Computed values

Mo(110), with half a layer of O in threefold hollows (2×1), Cl atom (bonded to 3 Mo of the surface) of reacted SiMe3Cl (split into C3H9Si (on O) and Cl (on Mo)), coverage 0.89 per nm² | r²SCAN+rVV10 (remark: other products may be lower) | shortest bond length Cl-Mo (to the surface): 2.48 Å | longest bond length Cl-Mo (to the surface): 2.67 Å | height above the adsorbate-free surface's top heavy atom: 0.8 Å